{"formula": "trigonal magnesium beryllium phosphide MgBe2P2", "sg": "P-3m1, #164", "xc": "r2SCAN", "high-frequency relative permittivity": 8.63, "ionic dielectric constant": 7.81, "refractive index n": 2.94, "optical anisotropy Δn": 0.024, "reflectance R (hν < Eg)": 0.242, "electronic polarizability αe [Å³ per formula unit]": 12.2}
{"formula": "tetragonal PZT 25/75 (Pb4ZrTi3O12)", "sg": "I4mm, #107", "xc": "r2SCAN", "spontaneous polarization Ps [μC/cm²]": 100, "upper-bound estimate of the polarization reversal barrier Eb [meV atom⁻¹]": 35.1, "upper bound on the polar well depth [meV atom⁻¹]": 35.1, "upper bound on the theoretical polarization switching field [MV/cm]": 6.4, "total-energy difference E(nonpolar reference) − E(polar) [meV atom⁻¹]": 35.1}
{"formula": "tetragonal lanthanum molybdenum nitride La3MoN5", "sg": "I4/mcm, #140", "xc": "r²SCAN + SOC", "remark": "The undoped crystal's own electrons and holes change the coefficient by 10 μV/K or more up to 10¹⁹ per cm³ at 900 K, and the second set's often at heavier doping and lower temperature too. Those values hang on the gap, and on giving electrons and holes the same relaxation time. r2SCAN usually makes a gap too narrow. HSE06 gives these bands a gap of 1.48 eV", "intrinsic a-axis conductivity normalised by the relaxation time τ at 600 K [×10¹⁸ per Ω m s]": 0.0016, "intrinsic a-axis conductivity normalised by the relaxation time τ at 900 K [×10¹⁸ per Ω m s]": 0.068, "relaxation-time-normalized electrical conductivity of the undoped crystal parallel to the c axis at 600 K [×10¹⁸ per Ω m s]": 0.00041, "relaxation-time-normalized electrical conductivity of the undoped crystal parallel to the c axis at 900 K [×10¹⁸ per Ω m s]": 0.018}
{"formula": "ZrSi2O6", "sg": "C2/c", "case": "at 300 K", "xc": "r2SCAN", "lattice thermal conductivity κL [W/(m K)]": 9.4, "isotopically pure lattice thermal conductivity [W/(m K)]": 9.4, "lattice thermal conductivity κL for 100 nm grains [W/(m K)]": 6.1, "thermal diffusivity due to phonons [mm²/s]": 4.5, "isochoric heat capacity per unit volume [MJ/(m³ K)]": 2.08, "heat-capacity-weighted phonon–phonon linewidth in per cent of frequency": 1.2}
{"formula": "ilmenite-type zinc metagermanate", "sg": "R-3, #148", "xc": "r2SCAN", "remark": "without LO-TO splitting", "highest optical phonon frequency at Γ [cm^-1]": 708}
{"formula": "monoclinic PZT 80/20 (Pb5Zr4TiO15)", "sg": "Cm, #8", "xc": "r2SCAN", "highest polar LO phonon frequency [cm^-1]": 741}
{"formula": "trigonal magnesium aluminum selenide Mg2Al2Se5", "sg": "P-3m1, #164", "xc": "r²SCAN+rVV10", "Mg-projected mean phonon frequency [cm^-1]": 221, "Al-projected mean phonon frequency [cm^-1]": 303, "Se-projected mean phonon frequency [cm^-1]": 143}
{"formula": "melilite-type Sr2CuSi2O7", "xc": "r²SCAN and HSE06", "remark": "signs depend on the cell's orientation", "piezoelectric coefficient d14 [pC/N]": 6.0, "piezoelectric coefficient d36 [pC/N]": -3.9}